Calculated properties

Q: What does r²SCAN-D4/SMD//B3LYP-D4 with no outer waters give for the conversion of singlet octahedral [GeF5(H2O)]⁻ to singlet trigonal bipyramidal [GeF5]⁻ in aqueous solution (balanced with H2O(l)) (remark: not checked against measurements)?
A: The Gibbs energy change under standard-state conditions at 25 °C is 20.2 kJ/mol.

Q: What does PBEsol ΔSCF on r²SCAN+rVV10 geometries give for a surface O atom (bonded to Hf, and to Ti of the adsorbate; accepting an H bond from O; level with the adsorbate-free surface's top heavy atom) beside the adsorbed product of the step O-H* + Ti(OiPr)4 → O-Ti(OiPr)3* + iPrOH on hydroxylated monoclinic HfO2(-111), with 2.3 terminal OH and 2.3 bridging OH per nm² (coverage 0.76 per nm²) (remark: its lab check passed, but had no case like this; the product may have lower forms)?
A: The O 1s XPS binding energy referred to the vacuum level of the surface before adsorption and calibrated to a single measured peak is 535.17 eV and the XPS chemical shift of O 1s from the substrate component is -0.18 eV.

Task: estimate the ωB97X-D3(BJ) result for the gas-phase reaction between TaI5 and atomic H yielding TaI4 and HI by abstraction.
Answer: reaction entropy change ΔS at 298 K and a pressure of 1 bar 59.6 J/(mol K) and zero-point energy correction to the reaction enthalpy 12.2 kJ/mol

Task: estimate the r²SCAN-D4/SMD//B3LYP-D4 with no outer waters result for the conversion of [SnF(OH)5]²⁻ and HF to [SnF2(OH)4]²⁻ and H2O in the aqueous phase (remark: not checked against measurements, and ωB97M-V/SMD's mean absolute error on binding constants is 8.1 log units).
Answer: log_10 K (25 °C) 10.9

Q: What does harmonic transition-state theory on optB88-vdW//rev-vdW-DF2 give for the surface reaction Ir(hfac)(CO)(ads) → Ir(CO)(ads) + hfac(ads) on Ir(111) (hfac: hexafluoroacetylacetonate) (remark: the same calculation in rev-vdW-DF2 missed its lab check on barriers; DFT didn't follow the whole path)?
A: The log10 of the forward rate coefficient in s⁻¹ at 200 °C is 5.1, the log10 of the forward rate coefficient in s⁻¹ at 300 °C is 6.4, the log10 of the forward rate coefficient in s⁻¹ at 400 °C is 7.4 and the log10 of the backward rate constant in site⁻¹ s⁻¹ at 300 °C and unit coverages is 9.1.

Q: What does PBEsol (partly with r²SCAN force constants) + T-matrix and Boltzmann transport give for a Li_{i} center in 4H-SiC (4H, q = +1, without phonon-carrier scattering, n_def = 1×10²⁰ cm⁻³) (remark: the same calculation in r2SCAN missed its lab check on dopants that give free carriers; the defect's scattering is probably a little low)?
A: The ⟨τph-def⁻¹⟩ at 2 THz is 0.047 ns⁻¹, the ⟨τph-def⁻¹⟩ at 3 THz is 0.23 ns⁻¹, the ⟨τph-def⁻¹⟩ at 4 THz is 0.71 ns⁻¹, the ⟨τph-def⁻¹⟩ at 6 THz is 4.0 ns⁻¹, the ⟨τph-def⁻¹⟩ at 8 THz is 25 ns⁻¹ and the ⟨τph-def⁻¹⟩ at 12 THz is 55 ns⁻¹.

Task: estimate the r²SCAN+rVV10 result for one strontium atom on an unsupported, defect-free hexagonal bilayer of SiO2 (remark: not checked against measurements).
Answer: penetration barrier through the sheet from the landing site 1.68 eV

Task: estimate the r2SCAN result for a Zn atom (bonded to 4 O; 2.99 Å from the defect) at an O vacancy (charge 0; the missing O was bonded to 1 In and 2 Ga; nearest metals Ga at 1.6 Å, In at 1.7 Å, Ga at 2.5 Å, Zn at 3.0 Å and Ga at 3.5 Å) in low-density amorphous InGaZnO4 (5.53 g/cm³) (remark: not checked against measurements; a learned potential made the glass; with the core hole its sign may differ).
Answer: initial-state Zn 1s core-level shift (CLS) from the mean Zn binding energy in the defect-free film -0.22 eV and initial-state chemical shift of the Zn 1s XPS binding energy from the same atom's defect-free value -0.14 eV

Task: estimate the RPBE result for the Σ29 (423)[11-2] symmetrical tilt grain boundary in face-centered cubic aluminum (remark: the same calculation in r2SCAN missed its lab check).
Answer: grain boundary formation energy 0.504 J m-2

Task: estimate the ωB97X-D3(BJ) result for gaseous GaF2Cl⁺ (doublet, cation of: chlorodifluorogallium).
Answer: charge on the Ga atom from Hirshfeld population analysis (HPA) 0.96 e, Hirshfeld charge on each F atom -0.19 e, charge on the Cl atom from Hirshfeld population analysis (HPA) 0.43 e, spin population (Hirshfeld) of the gallium atom 0.02, Hirshfeld spin population per F atom 0.01 and spin population (Hirshfeld) of the chlorine atom 0.97

Task: estimate the LDA on r²SCAN+rVV10 geometries result for N in place of O at the 180° domain wall on (010) in polar orthorhombic (Pca21) HfO2 (with the tetragonal pattern reversed and the polar layers in register, which is locally Pbca, at +1% biaxial strain across the polar axis, charge -1, defect at (0.25, 0.75, 0.25) of the non-polar parent's cell, 3-fold O site, one defect per 53 Å² of wall) (remark: not checked against measurements; uncorrected for its images' field, which can attract the wall).
Answer: energy of attraction between the defect and the domain wall (negative if they repel) 0.052 eV and magnitude of ΔE between the domains on either side of the wall 0.001 eV

Task: estimate the transition-state theory on optB88-vdW//r²SCAN+rVV10 result for WF6 adsorbed on a full inhibitor layer of bis(dimethylamino)dimethylsilane (bound by SiMe2(NMe2)2 → SiC4H12N* + C2H6N*; 1.1 per nm²), less one molecule per cell, on bare TiN(100) (1.78 nm² cell, gas at 10 Pa) (remark: not checked against measurements; its electronic state is in doubt; with estimated vibrations).
Answer: log10 of the equilibrium fractional coverage of the molecular (non-dissociated) precursor state at 400 °C, ignoring its reactions 0.0

Task: estimate the DD-PBE0 on r²SCAN geometries result for an extra Li atom in amorphous ZnSnO3 (Fermi level at mid-gap) (remark: not checked against measurements; a learned potential made the glass).
Answer: thermodynamically stable charge state 1 e

Q: What does B2GP-PLYP-D3(BJ)//ωB97X-D3(BJ) give for the gas-phase dissociative electron attachment e⁻ + GaH2(NEtMe) → GaH(NEtMe)⁻ + H (remark: not checked against measurements)?
A: The 0 K thermochemical threshold energy is 2.16 eV.

Q: What does harmonic transition-state theory on optB88-vdW//rev-vdW-DF2 give for the conversion of adsorbed AlH(CH3)2Br and adsorbed TiBr3 into adsorbed Al(CH3)2Br and adsorbed TiHBr3 on Al-terminated Al3Ti(110) (remark: the same calculation in rev-vdW-DF2 missed its lab check on barriers; an adsorbate has partly split; the path may rise further; only an estimate, as no saddle converged; further bonds break past the saddle)?
A: The log10 of the backward rate constant in site⁻¹ s⁻¹ at 300 °C and unit coverages is 5.7.

Task: estimate the ωB97X-D3(BJ) result for gaseous CF2I2⁺ (doublet, rearranged, cation of: difluorodiiodomethane).
Answer: distance between the closest pair of carbon and fluorine atoms 1.306 Å and distance between the closest pair of carbon and iodine atoms 2.147 Å

Task: estimate the PBEsol result for (Zn, O)-codoped zb-GaN (Zn on 4.17% of cation sites, O on 4.17% of anion sites) (no applied stress, one SQS realization with cell contents Ga46Zn2N46O2) (remark: not checked against measurements).
Answer: energy relative to the wurtzite phase 11.1 meV per formula unit

Task: estimate the r2SCAN result for Bi on Ge's site at the 30° Shockley partial in Ge (Fd-3m) (Burgers vector 1/6⟨112⟩, line along ⟨110⟩, glide plane (111), core structure: glide set, with its core atoms paired along the line, one defect per 16.1 Å of line) (remark: this method missed its lab check in Si).
Answer: binding energy to the dislocation (positive = attractive) at a Fermi level 0.09 eV above the VBM 0.29 eV and binding energy to the dislocation (positive = attractive) at a Fermi level 0.23 eV above the VBM 0.32 eV

Task: estimate the r²SCAN+rVV10 result for the band of the N-H stretch of weakly hydrogen-bonded NH bonded to two Si (one mode per cell) at the reacting site before the step N-H* + SiMe2(NMe2)2 → N-SiMe(NMe2)2* + CH4 on β-Si3N4(0001) with 6.0 NH2/nm² and 6.0 NH/nm² (cell covering 1.5 square nanometres) (remark: not checked against measurements).
Answer: IR band intensity per simulation cell (electric field along the surface normal) 11 km/mol

Task: estimate the PBEsol result for Sb_4 on single-layer WS2 (non-reacted adsorption configuration) (remark: the same calculation in r2SCAN+rVV10 missed its lab check; the flat form isn't level).
Answer: energy of the heaped or upright form less the flat-lying form -1.93 eV

Task: estimate the PBEsol result for Zr substituting for Ni at the Σ5 (310)[001] symmetric tilt grain boundary in NiAl with the CsCl structure (area per solute atom of 0.78 nm²) (remark: not checked against measurements).
Answer: Rice-Wang ΔW_sep per solute, most favorable free-surface site on either side of the fracture (< 0 embrittling) -0.58 eV

Q: What does ωB97M-V//r²SCAN+rVV10 give for the reaction HfI4 → HfI3* + I* on amorphous Al2O3 with 7.2 OH per nm² (1.11 nm² cell) (remark: r2SCAN+rVV10 missed its lab check on barriers; one patch of a glass that a learned potential made; other bonds change too; the slab has a lower form)?
A: The transition-state energy relative to the separated reactants is -2.52 eV.

Task: estimate the r²SCAN+rVV10 result for Cu(111) with a top layer of composition Cu0.75W0.25 (remark: the added element's arrangement is assumed).
Answer: work function φ 4.92 eV

Task: estimate the DD-PBE0 result for F on O's site in amorphous In-Ga-Zn oxide (In:Ga:Zn = 2:3:1) (at an O site originally bonded to Ga at 1.86 Å, Zn at 2.05 Å, In at 2.10 Å, In at 2.30 Å) (remark: a learned potential made the glass; not checked against measurements; one site in one model).
Answer: E_CBM - E(+1/−1) -0.74 eV